According to BLYP, a (11-20) slab of GeBiTe2 [R-3m, No. 166] (8.3 Å thick layer) (remark: doubtful: it includes the strain energy of another functional's geometry) has a surface energy γ of 0.05 J/m².

At the r2SCAN meta-GGA level, the (11-20) surface of InGaN2 [R-3m] (6.3 Å film) shows an electron work function of 4.76 eV.